Simulation summary

Q: What does DFT (r2SCAN) give for Sb2O2(Se2O5)(SeO3)2 (Pc)?
A: The conduction-band effective mass is 1.60 m_0.